Simulation summary

rhombohedral gold indium selenide (AuInSe2) (R-3m) | DFT (r2SCAN) | formation energy -0.42 eV per atom
monoclinic Mg-Ag-In compound Mg4Ag2In5 (P2/m) | DFT (r2SCAN) | formation energy -0.14 eV per atom
monoclinic gold selenide (AuSe2) (P21/c) | hybrid DFT (HSE06) | formation energy 0.03 eV per atom
monoclinic Al5As3Se3 (Cm) | hybrid DFT (HSE06) | formation energy -0.77 eV per atom
orthorhombic Ca-Mg-Ir compound CaMg4Ir (Cmcm) | DFT (r2SCAN) | formation energy -0.24 eV per atom
tetragonal ordered MgTe0.5S0.5 (I-42d) | r2SCAN+rVV10 | formation energy -1.31 eV per atom
tetragonal Zr-Cu-Tl compound Zr3Cu2Tl2 (I4/mmm) | DFT (r2SCAN) | formation energy -0.01 eV per atom
tetragonal barium zirconium sulfide (Ba2ZrS4) (P42/ncm) | r2SCAN+rVV10 | formation energy -2.25 eV per atom
rock-salt LaO (Fm-3m) | DFT (r2SCAN) | formation energy -3.06 eV per atom
orthorhombic Ca-Pd-In compound Ca2Pd4In3 (Cmce) | DFT (r2SCAN) | formation energy -0.72 eV per atom
orthorhombic Zr(SeO4)2 (Pnma) | DFT (r2SCAN) | formation energy -1.44 eV per atom
tetragonal barium tin antimonide (Ba4SnSb) (I41/amd) | DFT (r2SCAN) | formation energy -0.92 eV per atom